First-principles data

Task: estimate the DFT-LDA result for In1 Pd1 Pt1 Sc1 (F-43m).
Answer: DOS within ~0.2 eV of EF 0.462 states/eV per atom and ⟨vF⟩ 6.654 10⁵ m/s

Q: What does HSE give for Ga1 Zn5 (P-6m2)?
A: The DOS within ~0.2 eV of EF is 0.194 states/eV per atom.

Task: estimate the HSE result for Al1 Cu1 Li1 Sc1 (F-43m) (at the lattice parameters of LiScAuAl).
Answer: DOS within ~0.2 eV of EF 0.127 states/eV per atom

Q: What does SOGGA give for TiZr2Zn3 (P4/mmm)?
A: The DOS within ~0.2 eV of EF is 0.318 states/eV per atom.

Task: estimate the DFT-LDA result for HfZrCTe (P-6m2).
Answer: DOS within ~0.2 eV of EF 0.219 states/eV per atom

Task: estimate the DFT-LDA result for Cu3 Pt1 Rh2 (P3m1).
Answer: DOS within ~0.2 eV of EF 1.146 states/eV per atom

Task: estimate the r2SCAN+SOC result for C1 Nb1 Zr2 (P-6m2).
Answer: DOS within ~0.2 eV of EF 0.946 states/eV per atom

Q: What does r²SCAN give for Hf1 Mn1 Ti4 (C2/m) (ε_biax = -1.2% in the (001) plane)?
A: The DOS within ~0.2 eV of EF is 0.734 states/eV per atom, the strain energy per atom is 3.977 meV per atom and the ⟨σ∥⟩ (tension positive) is -3.275 GPa.

Task: estimate the HSE result for Ga3 In2 S2 (R-3m).
Answer: DOS within ~0.2 eV of EF 0.267 states/eV per atom

Task: estimate the DFT-LDA result for Fe1 Ga1 In1 Mn1 (Pmmm) (ε_biax = -3% in the (010) plane).
Answer: DOS within ~0.2 eV of EF 0.701 states/eV per atom, ⟨vF⟩ 3.622 10⁵ m/s, spin polarisation near the Fermi level -21.11 % and highest spin magnetic moment among all atomic sites 3.287 μ_B

Q: What does HSE give for Ba1 Ga2 Ge2 La1 (P-3m1)?
A: The DOS within ~0.2 eV of EF is 0.463 states/eV per atom.

Q: What does HSE give for Pt2 Si1 (P4/nmm)?
A: The DOS within ~0.2 eV of EF is 0.120 states/eV per atom.

Task: estimate the GGA-PBEsol result for Cu1 Hf4 Ni1 (P4/mmm).
Answer: DOS within ~0.2 eV of EF 0.621 states/eV per atom, Hill-averaged shear modulus GH 60.74 GPa, E_VRH 158.7 GPa, elastic stiffness coefficient c11 231.8 GPa, elastic stiffness coefficient c12 75.81 GPa and elastic stiffness coefficient c13 109.1 GPa

Task: estimate the GGA-PBEsol result for Hf1 Nb5 (C2/m) (at the lattice parameters of TiNb5).
Answer: DOS within ~0.2 eV of EF 1.409 states/eV per atom

Q: What does r²SCAN give for beta-WB (Cmcm) (-2.4% uniaxial strain along [010])?
A: The DOS within ~0.2 eV of EF is 0.359 states/eV per atom, the ⟨vF⟩ is 7.162 10⁵ m/s, the strain energy per atom is 8.367 meV per atom and the axial stress under uniaxial loading (tensile positive) is -11.21 GPa.

Task: estimate the GGA-PBEsol result for Au1 Ca2 Ga3 (Cm) (under uniaxial strain of -1.6% in the [001] direction).
Answer: DOS within ~0.2 eV of EF 0.382 states/eV per atom, strain energy per atom 1.264 meV per atom and axial stress under uniaxial loading (tensile positive) -1.407 GPa